We ran r2SCAN+rVV10 on MgInSbTe (P3m1) and found that its magnetic moment is 0.00 μB per atom.
When olivine NaYGeO$_{4}$ is calculated with DFT-HSE06, the theoretical least direct gap is 5.70 eV.
When NdAgTe$_{2}$ (P2$_{1}$2$_{1}$2) is calculated with DFT-r2SCAN, the formation energy is -1.10 eV per atom.
When Pd$_{3}$ZnIn$_{2}$ (P-3m1) (wavelength: 633, thickness: 10) is calculated with DFT-PBEsol, the least plasma energy over polarisations is 7.74 eV, the ratio of the second-greatest to the greatest of the three principal plasma energies is 0.99, the reflectance at 633 nm is 69 %, the plasmonic quality −ε1/ε2 at 633 nm is 1.62, the lightness L* is 71 and the redness a* is 23.
When Sb$_{2}$SeCl (R-3m) is calculated with r2SCAN+rVV10, the formation energy is -0.44 eV per atom.
When B$_{2}$SO$_{6}$ (C2) is calculated with r2SCAN+rVV10, the formation energy is -1.97 eV per atom.
We ran DFT-HSE06 on CsInMo$_{2}$O$_{8}$ (P-3) and found that its theoretical band gap is 5.60 eV.
As measured, WO3 (P21/c) has a formation enthalpy of -2.1839 eV/atom (298 K, yellow form). We ran r2SCAN+U on h-tungstia (P6/mmm) and found that its formation energy is -2.16 eV per atom.
When SnS (Pnma) is measured, the formation enthalpy is -100 kJ/mol (298 K). We ran DFT-r2SCAN on NaCl-type stannous sulfide and found that its formation energy is -0.39 eV per atom.
When LiScS2 (R-3m) is calculated with DFT-r2SCAN, the static dielectric constant is 19.2.
When CaSn (Cmmm) is calculated with DFT-PBEsol, the volume is 26.9 Å³ per atom.
We ran r2SCAN+rVV10 on Li$_{2}$Pb$_{2}$Te$_{3}$ (Pnma) and found that its volume is 30.4 Å³ per atom.
Experiment gives Li2CO3 (C2/c) a formation enthalpy of -1215.9 kJ/mol (298 K). When zabuyelite (dilithium carbonate) is calculated with DFT-r2SCAN, the formation energy is -2.02 eV per atom.
We ran r2SCAN+rVV10 on CuAg$_{3}$Al$_{8}$ (P4/mmm) and found that its density is 5.34 g/cm³, its energy above competing phases is 39 meV/atom, its cohesive energy is 3.66 eV/atom and its states at Fermi level is 0.32 per eV per atom.
We ran anisotropic Eliashberg theory in r2SCAN on YbAuBi (P6$_{3}$mc) and found that its superconducting temperature by anisotropic Eliashberg theory in r2SCAN is 0.0 K.
When LuSnGe (Cmcm) is calculated with DFT-PBEsol, the phonon-limited resistivity at 300 K is 15.4 μΩ cm.
We ran optB86b-vdW on ReOBr$_{2}$ (C2/m) and found that its formation energy is -0.72 eV per atom.
When PdPtTe$_{3}$ (R-3m) is calculated with rev-vdW-DF2, the density is 9.44 g/cm³, the energy above competing phases is 8 meV/atom and the states at Fermi level is 0.36 per eV per atom.
We ran DFT-r2SCAN on CaSn2(BO3)2 (P-3) and found that its density is 3.81 g/cm³ and its cohesive energy is 5.82 eV/atom.
When Cs$_{2}$SiB$_{4}$O$_{9}$ (C2) is calculated with DFT-HSE06, the theoretical band gap is 6.43 eV.
We ran DFT-r2SCAN on GaRhO$_{3}$ (R3c) and found that its electronic permittivity by r2SCAN is 7.60.
When RhVO$_{4}$ (rhodium orthovanadate) (Cmmm) is calculated with DFT-r2SCAN, the magnetic moment is 0.03 μB per atom.
When CaYPd (Pnma) (wavelength: 633, thickness: 10) is calculated with DFT-PBE, the chroma C* is 13, the share of sunlight that a flat surface absorbs is 45 %, the transmittance of daylight through a film 10 nm thick is 42 %, the width of the hyperbolic range of photon energy is 0.00 eV and the contrast of the reflectance between polarisations at 633 nm is 17 points.
When Ra$_{2}$ZrSe$_{4}$ (I4/mmm) is calculated with derived from perturbation theory for the dielectric response (r2SCAN), the largest principal refractive index is 2.81 and the largest principal Born charge of Zr is 8.56 e.